Calculated properties

At the DFT-PBEsol level, Au2Mg3Zn2(1 0 0) surface (space group Cmmm, no. 65) (slab thickness = 10.1 Å) shows a surface energy of 1.09 J/m².

According to DFT-r2SCAN, AgHfInS3(0 1 0) surface (space group Cmcm, no. 63) (slab thickness = 7.5 Å) (remark: doubtful: it includes the strain energy of another functional's geometry) has a surface energy of 0.35 J/m².